Calculated properties

The recoil ejection of F from the surface of F/Mo(110) at a coverage of 14.3 atoms/nm² (kick along the outward normal to the F atom, which has 2 F-Mo bonds to the surface and is outermost, 0.84 nm² cell at 0 K, one trajectory after a recoil of 5.598 eV) was studied in r2SCAN molecular dynamics, where its peak restoring force on F equals 3.31 eV/Å, its height gained by the fluorine atom at the force maximum equals 0.62 angstrom, its θ_exit (from the surface normal, as the F comes clear) equals 2 °, its lateral translational energy of F upon detachment from the surface equals 0.00 eV, its lattice kinetic energy as the departing F atom clears the slab equals 0.15 eV and its displacement of the most displaced slab atom as the fluorine atom clears the surface equals 0.13 angstrom.